Computed values

- B7N4P3 [I-4m2, tetragonal], +3% uniaxial strain along [100]: HSE06 unit cell dimension c 27.79 Å, mass per unit volume 3.247 g/cm³, average nearest-neighbor distance 1.724 Å, minimum distance from B to its nearest neighbors 1.642 Å, distance from boron to the furthest atom in its first coordination sphere 1.867 Å, mean transverse normal strain -0.417 %
- ZnRh2Ba2 [R-3m, rhombohedral], +1.6% biaxial strain in the (10-10) plane: PBEsol (remark: doubtful) unit cell dimension c 28.72 Å, average nearest-neighbor distance 2.691 Å, distance from rhodium to the furthest atom in its first coordination sphere 2.870 Å
- Sb8S9 [R-3m, rhombohedral], -1.6% uniaxial strain along [1-100]: r2SCAN+D3(BJ) unit cell dimension c 96.80 Å, mass per unit volume 4.920 g/cm³, average nearest-neighbor distance 2.707 Å, minimum distance from S to its nearest neighbors 2.635 Å, distance from sulfur to the furthest atom in its first coordination sphere 2.892 Å, mean transverse normal strain 0.642 %
- HfTi4MoSi4 [P4/m], -1.2% uniaxial strain along [110]: r2SCAN unit cell dimension c 3.431 Å, mass per unit volume 6.283 g/cm³, average nearest-neighbor distance 2.499 Å, minimum distance from Ti to its nearest neighbors 2.553 Å, distance from titanium to the furthest atom in its first coordination sphere 2.696 Å, mean transverse normal strain 0.386 %